Simulation summary

compound & symmetry & case & functional & result \\
\hline
monoclinic Cu₅Au₅Al₂ & C2/m & - & r2SCAN & energy of hydrogen adsorption with the regularized-restored SCAN (r²SCAN) functional -0.23 eV; energy of sulfur adsorption with the regularized-restored SCAN (r²SCAN) functional -1.54 eV; E_ads(H) − E_ads(S) (r2SCAN) 1.31 eV \\
tetragonal LaCoGe & P4/nmm & (001) slab & r2SCAN & energy of hydrogen adsorption with the regularized-restored SCAN (r²SCAN) functional -0.013 eV; CO adsorption energy (r2SCAN) -0.90 eV; r2SCAN adsorption energy of H relative to that of CO 0.88 eV \\